DFT results

| Formula | System | Functional | Remark | Result |
|---|---|---|---|---|
| (111) surface of silicon with one H atop every top-layer Si atom | etch step (*Si)SiH2(OH) + HF(g) → *SiH + SiH2F(OH)(g) (HF breaking the last Si-Si back bond), 1.15 nm² supercell | transition-state theory on ωB97M-V//r2SCAN+rVV10 | r2SCAN+rVV10 missed its lab check on barriers | common logarithm of the reaction frequency per free site in s⁻¹ at 25 °C, gas supplied at 1 Torr -18.2; common logarithm of the reaction frequency per free site in s⁻¹ at 250 °C, gas supplied at 1 Torr -9.4; common logarithm of the reaction frequency per free site in s⁻¹ at 600 °C, gas supplied at 1 Torr -4.6; log10 k (k in s⁻¹) at 25 °C, starting from the adsorbed state -14.5; log10 k (k in s⁻¹) at 250 °C, starting from the adsorbed state -3.2; log10 k (k in s⁻¹) at 600 °C, starting from the adsorbed state 2.9 |
| hydroxylated (0001) surface of α-quartz SiO₂ with 9.7 geminal Si-OH groups per nm² | etch step (*O)2SiF2 + SF4(g) → (*O)SiF3 + *OSF3 (SF4 breaking the Si-O back bond), cell area 1.44 nm² | transition-state theory on RPBE//r2SCAN+rVV10 | r2SCAN+rVV10 missed its lab check on barriers | decadic logarithm of the barrier-crossing frequency per vacant site in s⁻¹ from the gas at 1 Torr and 25 °C -53.7; decadic logarithm of the barrier-crossing frequency per vacant site in s⁻¹ from the gas at 1 Torr and 250 °C -30.8; decadic logarithm of the barrier-crossing frequency per vacant site in s⁻¹ from the gas at 1 Torr and 600 °C -18.4 |